Computed values

We ran transition-state theory on rev-vdW-DF2//r²SCAN+rVV10 (no better than guessing on published processes) on the initial uptake of tetrakis(dimethylamido)hafnium after the inhibitor butanal (100 Pa; a layer with a one-molecule gap in each cell wherever it stays) on bare TiSi$_2$(001) (C54 phase) vs OH-terminated amorphous HfO$_2$ (6.7 groups/nm²) (P$_{prec}$ = 10 Pa) (remark: this method missed its lab check on sticking probabilities; first steps on ideal surfaces, not a film's selectivity; one patch of a glass that a learned potential made; the slab has a lower form; this approach missed its lab check on selectivity; uptake on HfO2 is rough; uptake on TiSi2(001) is rough) and found that its log10 of the uptake rate on TiSi2(001) over that on HfO2 (150 °C) is -15.6 and its log10 of the uptake rate on TiSi2(001) over that on HfO2 (250 °C) is -14.7.